We ran HSE06-D3(BJ)//r²SCAN+rVV10 with a ωB97M-V cluster correction on the reaction GeH4(g) → GeH3* + H* (dissociative adsorption) at the two atoms of the upper terrace's last dimer (bare Si and bare Si) on otherwise H-covered Si(001)-(2×1) with SB steps (rebonded) (4.73 nm² cell) (remark: r2SCAN+rVV10 missed its lab check on barriers) and found that its transition-state energy relative to the adsorbed state is 0.32 eV, its transition-state energy relative to the separated reactants is 0.07 eV, its reverse barrier height Eb,rev is 2.57 eV and its max(Ej − Ei) over all states i and later states j of the reaction path is 0.32 eV.
We ran RPBE//r²SCAN+rVV10 on the etch step (*NH)3SiF + H(g) → (*NH)2SiF• + *NH2 (H• breaking the Si-N back bond, from the N side; NH in place of three of the site's O neighbours) on hydroxylated α-cristobalite SiO2(101) with 4.9 single silanols per nm² (1.63 nm² cell) (remark: r2SCAN+rVV10 missed its lab check on barriers; semilocal DFT tends to lower or remove radicals' barriers; the saddle covers only part of the step) and found that its ΔE‡ relative to the adsorbed state is 0.65 eV, its transition-state energy relative to the separated reactants is 0.75 eV, its reverse barrier height referenced to an intermediate is 0.53 eV and its largest cumulative energy rise between any state and a later one on the reaction pathway is 0.75 eV.